Calculated properties

## P at the coincidence interface of Ir(111) with β-Si3N4(0001), one solute atom per 1.60 nm², matched at 25:3 surface cells, rotated by 30°, Si3N4 strained by 3.2% and 3.2%
PBEsol results
remark: the same calculation in r2SCAN missed its lab check; an idealized interface, with no sites tried inside the Si3N4; the fracture surfaces are metastable; includes a transfer of charge that parted faces wouldn't have
Rice-Wang change in cleavage work per impurity atom (negative when embrittling), impurity left on the Si3N4 side of the cleaved interface: 1.01 eV

## Ti substituting for Sc at the coincidence interface of Al3Sc(111) with N-terminated WC-type TaN(0001), one solute atom per 0.87 nm², matched at 1:4 surface cells, rotated by 0°, TaN strained by -1.6% and -1.6%
RPBE results
remark: the same calculation in r2SCAN missed its lab check; an idealized interface, with no sites tried inside the TaN; the conductor would break within itself first; the fracture surfaces are metastable
Rice-Wang change in cleavage work per impurity atom (negative when embrittling), impurity left on the Al3Sc side of the cleaved interface: -0.22 eV

## Mn substituting for Al at the coincidence interface of Al-terminated θ-CuAl2(001) with two sheets of graphene, one solute atom per 1.08 nm², matched at 3:20 surface cells, rotated by 15°, graphene strained by 3.5% and -0.4%
r2SCAN+rVV10 results
remark: the same calculation in r2SCAN missed its lab check; an idealized interface, with no sites tried inside the graphene
Rice-Wang change in cleavage work per impurity atom (negative when embrittling), impurity left on the CuAl2 side of the cleaved interface: -0.04 eV
shift in the work of separation per unit interface area due to segregation, for cleavage leaving the solute on CuAl2: -0.01 J/m²

## Cr impurity at the (21-31) twin boundary of hcp Ru, 1 solute atom per 0.93 nm²
r2SCAN results
remark: only its sign was checked against measurements; the host has moments that may be an artifact
Rice-Wang change in work of separation per solute atom, solute at its most stable site on either fracture surface (negative if embrittling): -0.45 eV
areal change in separation energy caused by the solute, for the most favorable site on either fracture surface: -0.08 J/m²